Calculated properties

1. wurtzite gallium nitride, complex formed by a N vacancy defect and Be replacing Ga, charge +2, Cs symmetry, local vibrational mode: the 2nd highest of 5: DFT-r2SCAN mode frequency (harmonic) 792 cm⁻¹